DFT results

LaIrPdGa2 (space group P4/nmm) by DFT (PBEsol) => minimum optical phonon frequency ω_min at the Γ point (imaginary modes negative) 45.69 cm^-1
Ti4PbSiN2 (space group P2/m) by MACE-MPA-0 (machine-learned potential) => volume 13.9 A^3/atom
Ca3InO (space group Pm-3m), Vac_In (q = 0), 35-atom host supercell by HISS => near-Fermi-level density of states (DOS, window half-width ≈ 0.4 eV) 0.351 states/eV per atom
CrPt5, film, in (010) orientation,, approximately 12 Å thick by PBEsol+SOC => net spin moment 0.41 Bohr magnetons per atom
LiSnBr3 (space group P-1), S_Br (next to 1 Li), 1 out of 18 by r2SCAN meta-GGA => a 4.453 Å, lattice constant b 6.920 Å, cell length c 10.05 Å, volumetric strain based on volume per atom -3.677 %
SrFe2PAs (space group I4mm), Vac_Fe (q = 0), 25-atom host supercell by r2SCAN meta-GGA => near-Fermi-level density of states (DOS, window half-width ≈ 0.4 eV) 0.645 states/eV per atom
Rb4Ag2As2SeS7 (space group P1), pair arrangement: intermediate by AM05 (remark: doubtful: it includes the strain energy of another functional's geometry) => pair association energy (negative favors association) -0.011 eV
CsNa2F3 (space group Immm), (010) surface, 9.1 Å film by WC => EA 1.01 eV
Pt2Ni2Cu5Al (space group C2), (100) surface, 6.3 Å film by DFT (PBEsol) => work function φ 5.09 eV
LaNiBi (space group F-43m) by HSE06 hybrid DFT => average electron effective mass 0.43 m_0
HfZrCN (space group I-4m2), Vac_N (q = 0), 32-atom supercell, elemental reference states by HSE06 hybrid DFT (remark: doubtful: it includes the strain energy of another functional's geometry) => formation energy E_f 3.61 eV
Hf6B3N2 (space group C2/m) by r2SCAN meta-GGA => calculated electronic band gap 0.00 eV
EuHg3, film, in (0001) orientation,, ca. 8 Å thick, outermost europium exchanged for yttrium by r2SCAN meta-GGA => work function φ 4.13 eV
HgGa4Sb4Te (space group Cm) by r2SCAN meta-GGA => a 7.571 Å, lattice constant b 4.395 Å, cell length c 18.22 Å, mass density 6.051 g/cm3, nearest-neighbor distance averaged over all atoms 2.659 Å, average distance d_avg from Ga to the 4 nearest atoms 2.666 Å
LaY3LuP5 (space group Cm) by TM => near-Fermi-level density of states (DOS, window half-width ≈ 0.4 eV) 0.120 states/eV per atom
TiNb3Mo4 (space group Pmmm), vanadium dopant on a Nb site (site 1 of 2), 1 out of 12 by DFT (PBEsol) => near-Fermi-level density of states (DOS, window half-width ≈ 0.4 eV) 0.934 states/eV per atom